Computed values

- PbZnF6 (R-3, no. 148): r2SCAN rms thermal displacement of Pb atoms parallel to c at 298 K 0.090 angstrom, rms displacement of Pb perpendicular to c at 298 K 0.101 angstrom, rms thermal displacement of Zn atoms parallel to c at 298 K 0.098 angstrom, rms displacement of Zn perpendicular to c at 298 K 0.109 angstrom, rms thermal displacement of F atoms parallel to c at 298 K 0.135 angstrom, rms displacement of F perpendicular to c at 298 K 0.132 angstrom
- Ba2Bi2O7 (Imma): r2SCAN √⟨u_a²⟩ of Ba at 298 K 0.082 angstrom, √⟨u_b²⟩ of Ba at 298 K 0.095 angstrom, rms thermal displacement of Ba atoms parallel to c at 298 K 0.113 angstrom, √⟨u_a²⟩ of Bi at 298 K 0.062 angstrom, √⟨u_b²⟩ of Bi at 298 K 0.062 angstrom, rms thermal displacement of Bi atoms parallel to c at 298 K 0.063 angstrom
- Ba3CoRu2O9 (P-3m1, no. 164): r2SCAN+U rms thermal displacement of Ba atoms parallel to c at 298 K 0.072 angstrom, rms displacement of Ba perpendicular to c at 298 K 0.073 angstrom, rms thermal displacement of Co atoms parallel to c at 298 K 0.068 angstrom, rms displacement of Co perpendicular to c at 298 K 0.069 angstrom, rms thermal displacement of Ru atoms parallel to c at 298 K 0.052 angstrom, rms displacement of Ru perpendicular to c at 298 K 0.053 angstrom
- KZn(CO3)F (P-6c2, no. 188): r2SCAN rms thermal displacement of K atoms parallel to c at 298 K 0.108 angstrom, rms displacement of K perpendicular to c at 298 K 0.129 angstrom, rms thermal displacement of Zn atoms parallel to c at 298 K 0.099 angstrom, rms displacement of Zn perpendicular to c at 298 K 0.093 angstrom, rms thermal displacement of C atoms parallel to c at 298 K 0.100 angstrom, rms displacement of C perpendicular to c at 298 K 0.084 angstrom
- Cu3PSe2S2 (Pmn2_1, no. 31): r2SCAN √⟨u_a²⟩ of Se at 298 K 0.101 angstrom, √⟨u_b²⟩ of Se at 298 K 0.094 angstrom, rms thermal displacement of Se atoms parallel to c at 298 K 0.088 angstrom, √⟨u_a²⟩ of S at 298 K 0.091 angstrom, √⟨u_b²⟩ of S at 298 K 0.094 angstrom, rms thermal displacement of S atoms parallel to c at 298 K 0.092 angstrom
- AuGaS2 (R-3m, no. 166): r2SCAN rms thermal displacement of Au atoms parallel to c at 298 K 0.078 angstrom, rms displacement of Au perpendicular to c at 298 K 0.154 angstrom, rms thermal displacement of Ga atoms parallel to c at 298 K 0.113 angstrom, rms displacement of Ga perpendicular to c at 298 K 0.098 angstrom, rms thermal displacement of S atoms parallel to c at 298 K 0.077 angstrom, rms displacement of S perpendicular to c at 298 K 0.097 angstrom
- ZnHfN2 (P3m1): r2SCAN rms thermal displacement of Zn atoms parallel to c at 298 K 0.060 angstrom, rms displacement of Zn perpendicular to c at 298 K 0.092 angstrom, rms thermal displacement of Hf atoms parallel to c at 298 K 0.068 angstrom, rms displacement of Hf perpendicular to c at 298 K 0.056 angstrom, rms thermal displacement of N atoms parallel to c at 298 K 0.063 angstrom, rms displacement of N perpendicular to c at 298 K 0.065 angstrom
- ZrPtAl (P-62m): r2SCAN rms thermal displacement of Zr atoms parallel to c at 298 K 0.076 angstrom, rms displacement of Zr perpendicular to c at 298 K 0.073 angstrom, rms thermal displacement of Pt atoms parallel to c at 298 K 0.077 angstrom, rms displacement of Pt perpendicular to c at 298 K 0.070 angstrom, rms thermal displacement of Al atoms parallel to c at 298 K 0.077 angstrom, rms displacement of Al perpendicular to c at 298 K 0.077 angstrom
- Ba4Au2AsP (P2/m, no. 10): r2SCAN+rVV10 √⟨u_a²⟩ of As at 298 K 0.150 angstrom, √⟨u_b²⟩ of As at 298 K 0.112 angstrom, rms thermal displacement of As atoms parallel to c at 298 K 0.114 angstrom, √⟨u_a²⟩ of P at 298 K 0.145 angstrom, √⟨u_b²⟩ of P at 298 K 0.112 angstrom, rms thermal displacement of P atoms parallel to c at 298 K 0.115 angstrom
- CuGa2AsTe2 (I-4m2, no. 119): r2SCAN+rVV10 rms thermal displacement of Cu atoms parallel to c at 298 K 0.120 angstrom, rms displacement of Cu perpendicular to c at 298 K 0.120 angstrom, rms thermal displacement of Ga atoms parallel to c at 298 K 0.102 angstrom, rms displacement of Ga perpendicular to c at 298 K 0.100 angstrom, rms thermal displacement of As atoms parallel to c at 298 K 0.096 angstrom, rms displacement of As perpendicular to c at 298 K 0.091 angstrom
- SrAl4O7 (Pmn21): r2SCAN √⟨u_a²⟩ of O at 298 K 0.091 angstrom, √⟨u_b²⟩ of O at 298 K 0.110 angstrom, rms thermal displacement of O atoms parallel to c at 298 K 0.099 angstrom
- MnGeTeO6 (P-31c, no. 163): r2SCAN+U rms thermal displacement of O atoms parallel to c at 298 K 0.078 angstrom, rms displacement of O perpendicular to c at 298 K 0.072 angstrom
- BaMg2Al2N4 (Cm, no. 8): r2SCAN √⟨u_a²⟩ of Al at 298 K 0.060 angstrom, √⟨u_b²⟩ of Al at 298 K 0.060 angstrom, rms thermal displacement of Al atoms parallel to c at 298 K 0.060 angstrom, √⟨u_a²⟩ of N at 298 K 0.070 angstrom, √⟨u_b²⟩ of N at 298 K 0.064 angstrom, rms thermal displacement of N atoms parallel to c at 298 K 0.071 angstrom
- MgNiGeO4 (Imma, no. 74): r2SCAN+U √⟨u_a²⟩ of Mg at 298 K 0.068 angstrom, √⟨u_b²⟩ of Mg at 298 K 0.063 angstrom, rms thermal displacement of Mg atoms parallel to c at 298 K 0.068 angstrom, √⟨u_a²⟩ of Ni at 298 K 0.059 angstrom, √⟨u_b²⟩ of Ni at 298 K 0.063 angstrom, rms thermal displacement of Ni atoms parallel to c at 298 K 0.060 angstrom
- RbNa2Au3As2 (R-3m): r2SCAN+rVV10 rms thermal displacement of Rb atoms parallel to c at 298 K 0.129 angstrom, rms displacement of Rb perpendicular to c at 298 K 0.143 angstrom, rms thermal displacement of Na atoms parallel to c at 298 K 0.146 angstrom, rms displacement of Na perpendicular to c at 298 K 0.187 angstrom, rms thermal displacement of Au atoms parallel to c at 298 K 0.133 angstrom, rms displacement of Au perpendicular to c at 298 K 0.132 angstrom
- NaGaH4 (Cmcm): r2SCAN √⟨u_a²⟩ of Na at 298 K 0.212 angstrom, √⟨u_b²⟩ of Na at 298 K 0.168 angstrom, rms thermal displacement of Na atoms parallel to c at 298 K 0.174 angstrom, √⟨u_a²⟩ of Ga at 298 K 0.165 angstrom, √⟨u_b²⟩ of Ga at 298 K 0.141 angstrom, rms thermal displacement of Ga atoms parallel to c at 298 K 0.163 angstrom
- Ba2SnTe2S2 (P2_1/m, no. 11): r2SCAN+rVV10 √⟨u_a²⟩ of Te at 298 K 0.136 angstrom, √⟨u_b²⟩ of Te at 298 K 0.170 angstrom, rms thermal displacement of Te atoms parallel to c at 298 K 0.116 angstrom, √⟨u_a²⟩ of S at 298 K 0.123 angstrom, √⟨u_b²⟩ of S at 298 K 0.108 angstrom, rms thermal displacement of S atoms parallel to c at 298 K 0.123 angstrom
- NaBaP3O6N3H3 (C2/m, no. 12): r2SCAN √⟨u_a²⟩ of N at 298 K 0.110 angstrom, √⟨u_b²⟩ of N at 298 K 0.105 angstrom, rms thermal displacement of N atoms parallel to c at 298 K 0.098 angstrom, √⟨u_a²⟩ of H at 298 K 0.195 angstrom, √⟨u_b²⟩ of H at 298 K 0.181 angstrom, rms thermal displacement of H atoms parallel to c at 298 K 0.169 angstrom
- MgFeF5 (P21/c): r2SCAN+U √⟨u_a²⟩ of F at 298 K 0.111 angstrom, √⟨u_b²⟩ of F at 298 K 0.108 angstrom, rms thermal displacement of F atoms parallel to c at 298 K 0.127 angstrom
- Ag2AlF5 (Immm, no. 71): r2SCAN √⟨u_a²⟩ of Ag at 298 K 0.111 angstrom, √⟨u_b²⟩ of Ag at 298 K 0.126 angstrom, rms thermal displacement of Ag atoms parallel to c at 298 K 0.134 angstrom, √⟨u_a²⟩ of Al at 298 K 0.078 angstrom, √⟨u_b²⟩ of Al at 298 K 0.092 angstrom, rms thermal displacement of Al atoms parallel to c at 298 K 0.102 angstrom
- Sr2ZnP2 (Cmc21): r2SCAN+rVV10 √⟨u_a²⟩ of P at 298 K 0.082 angstrom, √⟨u_b²⟩ of P at 298 K 0.098 angstrom, rms thermal displacement of P atoms parallel to c at 298 K 0.098 angstrom
- ZnInAlTe2Se2 (P1, no. 1): r2SCAN+rVV10 √⟨u_a²⟩ of Zn at 298 K 0.123 angstrom, √⟨u_b²⟩ of Zn at 298 K 0.122 angstrom, rms thermal displacement of Zn atoms parallel to c at 298 K 0.123 angstrom, √⟨u_a²⟩ of In at 298 K 0.121 angstrom, √⟨u_b²⟩ of In at 298 K 0.119 angstrom, rms thermal displacement of In atoms parallel to c at 298 K 0.111 angstrom
- BaSrGaGeN (P21/m): r2SCAN+rVV10 √⟨u_a²⟩ of Ga at 298 K 0.089 angstrom, √⟨u_b²⟩ of Ga at 298 K 0.090 angstrom, rms thermal displacement of Ga atoms parallel to c at 298 K 0.105 angstrom, √⟨u_a²⟩ of Ge at 298 K 0.097 angstrom, √⟨u_b²⟩ of Ge at 298 K 0.086 angstrom, rms thermal displacement of Ge atoms parallel to c at 298 K 0.116 angstrom
- α-Ti2Se: r2SCAN √⟨u_a²⟩ of Ti at 298 K 0.070 angstrom, √⟨u_b²⟩ of Ti at 298 K 0.068 angstrom, rms thermal displacement of Ti atoms parallel to c at 298 K 0.071 angstrom, √⟨u_a²⟩ of Se at 298 K 0.065 angstrom, √⟨u_b²⟩ of Se at 298 K 0.068 angstrom, rms thermal displacement of Se atoms parallel to c at 298 K 0.063 angstrom